r²SCAN+rVV10 gives a bilayer of H-WSeTe (Se-W-Te from the bottom) midway between AbA BaB and AbA CbC stacking (sites lettered from the bottom, anions in capitals) (remark: not checked against measurements) a ΔE_tot w.r.t. AbA BaB stacking of 28.80 meV per unit cell, an interlayer distance between facing atomic planes of 3.560 Å and a change in electrostatic potential from the bottom vacuum to the top vacuum of 1387.8 mV.